Simulation summary

Compound & System & Theory & Remark & Result \\
\hline
adsorbed N(CH₃)₂ on Ir(111) & - & rev-vdW-DF2 & - & net Bader charge on the adsorbate -0.14 e; work function change on adsorption (one adsorbate per 1.03 nm²) -1.00 eV; highest harmonic wavenumber of the adsorbate 2986 cm-1 \\
atomic H adsorbed on bare bixbyite Y2O3(111) & adsorbate surface density 0.52 × 10¹⁸ m⁻² & r2SCAN+rVV10 & - & net Bader charge on the adsorbate 0.57 e; vacuum level shift on adsorption 0.14 eV; magnitude of the adsorbate's Hirshfeld spin moment 0.01 μB \\
Zr(NEtMe)4 adsorbed on hydroxylated α-Al2O3(0001), with 15.3 bridging OH per nm² & undissociated, 0.73 molecules/nm² & r2SCAN+rVV10 & - & net Bader charge on the adsorbate 0.09 e; vacuum level shift on adsorption 0.21 eV \\
Si(OEt)4 adsorbed on Si(100)-(2×1), with one H on each dimer atom & undissociated, 0.85 molecules/nm² & r2SCAN+rVV10 & - & net Bader charge on the adsorbate -0.02 e; vacuum level shift on adsorption -0.11 eV \\
CCHCHCO adsorbed on W(110) & - & rev-vdW-DF2 & - & net Bader charge on the adsorbate -2.11 e; work function change on adsorption (one adsorbate per 1.14 nm²) -0.33 eV; highest harmonic wavenumber of the adsorbate 3058 cm-1 \\
atomic N adsorbed on Mo(110) precovered with 7.1 NH per nm² & 1.12 nm² cell & rev-vdW-DF2 & the layer has a lower arrangement that the search missed; the search may have missed a lower arrangement of the layer & net Bader charge on the adsorbate -1.36 e; work function change on adsorption -0.04 eV; highest harmonic wavenumber of the adsorbate 662 cm-1 \\
CH3C(O)CHC(CH2)O adsorbed on Si-terminated PtSi(011) (axes b < a < c) & - & rev-vdW-DF2 & - & net Bader charge on the adsorbate -1.69 e; work function change on adsorption (one adsorbate per 1.58 nm²) -0.54 eV; highest harmonic wavenumber of the adsorbate 3086 cm-1 \\
CH₃CCHCCH₃ adsorbed on Al₃Sc(111) exposing both Al and Sc atoms & - & rev-vdW-DF2 & - & net Bader charge on the adsorbate -2.27 e; work function change on adsorption (one adsorbate per 1.16 nm²) -0.63 eV; highest harmonic wavenumber of the adsorbate 2984 cm-1 \\
CHCHC adsorbed on NiSi(111) exposing both Ni and Si atoms & - & rev-vdW-DF2 & - & net Bader charge on the adsorbate -2.18 e; work function change on adsorption (one adsorbate per 1.16 nm²) -0.23 eV; highest harmonic wavenumber of the adsorbate 3072 cm-1 \\
pyridine adsorbed on bare Ti(0001) & coverage 0.84 per nm², intact & r2SCAN+rVV10 & the slab's magnetism is unchecked; the slab's magnetism is probably much exaggerated; some Bader basins are ill defined & net Bader charge on the adsorbate -3.14 e \\
Al(C₂H₅)₃ adsorbate on the Al termination of RuAl(100) with an existing C₂H₅ adlayer (4.7 C₂H₅ nm⁻²) & simulation cell of 1.07 nm² in the surface plane & rev-vdW-DF2 & - & net Bader charge on the adsorbate -0.02 e; work function change on adsorption 0.27 eV; highest harmonic wavenumber of the adsorbate 2987 cm-1 \\
SiH3(NiPr2) adsorbed on bare C54-TiSi2(001) & coverage 0.64 per nm², intact & r2SCAN+rVV10 & the thin slab distorts; the surface is metastable, as it has a lower form; a bond of the surface opens & net Bader charge on the adsorbate -0.62 e; work function change on adsorption -0.10 eV \\
SiH₂Br–ScSi(010) adsorption system (scandium/silicon surface termination, Miller indices in the c < a < b setting) & - & rev-vdW-DF2 & a bond is so stretched that an adsorbate may be little more than its pieces; some starts fell apart, so it may be short-lived & net Bader charge on the adsorbate -1.26 e; work function change on adsorption (one adsorbate per 1.16 nm²) 0.74 eV; highest harmonic wavenumber of the adsorbate 1792 cm-1 \\
butanal adsorbed on bare Ru(0001) & undissociated, 0.99 molecules/nm² & r2SCAN+rVV10 & - & net Bader charge on the adsorbate -0.56 e; work function change on adsorption -0.79 eV \\
CH₃CC adsorbed on NiAl(110) exposing both Al and Ni atoms & - & rev-vdW-DF2 & - & net Bader charge on the adsorbate -1.48 e; work function change on adsorption (one adsorbate per 0.94 nm²) -0.38 eV; highest harmonic wavenumber of the adsorbate 3007 cm-1 \\
MeOH adsorbed on amorphous HfO2 with 6.7 F per nm² & coverage 0.84 per nm², intact & r2SCAN+rVV10 & one small patch, and a learned potential made the glass; the surface is metastable, as it has a lower form; a bond of the surface opens & net Bader charge on the adsorbate 0.07 e; vacuum level shift on adsorption -0.54 eV \\
AlH(CH₃)₂F* on Al-terminated Al₃Ti(110) & - & rev-vdW-DF2 & - & net Bader charge on the adsorbate -0.94 e; work function change on adsorption (one adsorbate per 1.4 nm²) 0.12 eV; highest harmonic wavenumber of the adsorbate 3002 cm-1 \\
adsorbed CH₃C(O)N on Cu(111) & - & rev-vdW-DF2 & - & net Bader charge on the adsorbate -0.93 e; work function change on adsorption (one adsorbate per 0.9 nm²) -0.35 eV; highest harmonic wavenumber of the adsorbate 3064 cm-1 \\
AlMeCl2 adsorbed on bare TiN(100) & undissociated, 0.86 molecules/nm² & r2SCAN+rVV10 & - & net Bader charge on the adsorbate 0.00 e; work function change on adsorption 0.68 eV \\
AlH3I adsorbed on Al-terminated γ-TiAl(110) & - & rev-vdW-DF2 & a bond is so stretched that an adsorbate may be little more than its pieces & net Bader charge on the adsorbate -1.79 e; work function change on adsorption (one adsorbate per 1.37 nm²) 0.41 eV; highest harmonic wavenumber of the adsorbate 1333 cm-1 \\
Mo(CO)6 adsorbed on hydroxylated monoclinic ZrO2(-111), with 4.5 bridging OH per nm² & coverage 0.75 per nm², intact & r2SCAN+rVV10 & - & net Bader charge on the adsorbate -0.03 e; vacuum level shift on adsorption -0.23 eV \\
NH₃ on a-Si₃N₄ with 4.3 F and 4.3 NH per nm² & undissociated, 0.86 molecules/nm² & r2SCAN+rVV10 & one small patch, and a learned potential made the glass; the surface is metastable, as it has a lower form & net Bader charge on the adsorbate 0.03 e; vacuum level shift on adsorption -0.69 eV \\
acetone adsorbed on a free monolayer of MoS2 & coverage 0.72 per nm², intact & r2SCAN+rVV10 & - & net Bader charge on the adsorbate -0.01 e; vacuum level shift on adsorption -0.27 eV \\
cyclo[CCHCHCHCH] adsorbed on Si-terminated CoSi2(111) precovered with 16.1 Si per nm² & simulation cell of 1.12 nm² in the surface plane & rev-vdW-DF2 & - & net Bader charge on the adsorbate -1.20 e; work function change on adsorption -0.55 eV; highest harmonic wavenumber of the adsorbate 3129 cm-1 \\